DFT results

According to PBE+D3(BJ), titanium dichloride (TiCl$_2$) (#164) (1.5 GPa) has a volume strain ε$_V$ of -4.177 %.

According to GGA-PBEsol, Li2AgNbO4 (P-6m2) (at 8 GPa) has a volume strain ε$_V$ of -9.578 %.

According to PBE+D3(BJ), I2 Mo1 P2 W1 (#187) (8 GPa) has a volume strain ε$_V$ of -7.584 %.

According to GGA-PBEsol, Mg1 O4 Zn3 (#156) (6 GPa) has a volume strain ε$_V$ of -3.887 %.

At the GGA-PBE level, Hf1 O6 Sn1 Sr2 (#123) (3 GPa) shows a volume strain ε$_V$ of -1.861 %.

According to GGA-PBE, berlinite aluminum phosphate (20 GPa) has a volume strain ε$_V$ of -28.02 %.

According to GGA-PBE, YbZnS2 (R-3m) (at 4 GPa) has a volume strain ε$_V$ of -4.790 %.

At the GGA-PBEsol level, Li8 O6 Pt1 (#148) (2.5 GPa) shows a volume strain ε$_V$ of -2.242 %.